First-principles data

calcium nitride hydride (space group P-3m1) (at the lattice parameters of Ca2NF) was studied in DFT-PBE, where its B0 equals 51 GPa.
Within HSE06@PBE, MgZnSSe (space group P3m1) ((0001) in-plane biaxial strain of +2.4%) is found to have a theoretical E_gap of 2.94 eV.
Si2CGe (space group I-42d) (-1% biaxial strain in the (001) plane) was studied in PET-MAD-S 1.6+D3(BJ) (machine-learned potential) (remark: without LO-TO splitting), where its top zone-centre optical mode equals 687 cm⁻¹.
Within DFT-PBEsol, Mg3Zn5O8 (space group P3m1) (P3m1 ordering, 25% unlike pairs) is found to have a volume of 11.9 Å3/atom.
Tl3SbTe3 (space group R3m) was studied in DFT (LDA), where its directional harmonic mean hole mass ⟨1/mh*⟩⁻¹ equals 0.812 m_e.
Within DFT-r2SCAN, AgNiAsCl (space group R3m) (under 5 GPa) is found to have a D(E) averaged from about 0.2 eV below to about 0.2 eV above EF of 0.580 states/eV per atom and a mean magnitude of the group velocity on the Fermi surface of 3.124 10⁵ m/s.
Within MS2, a sheet of NiH2O2 is found to have a directional harmonic mean hole mass ⟨1/mh*⟩⁻¹ of 1.132 m_e and a highest spin magnetic moment among all atomic sites of 1.711 Bohr magnetons.
HfZrMoN3 (space group P-3m1) was studied in PET-OMat-S (machine-learned potential), where its B0 equals 257 GPa.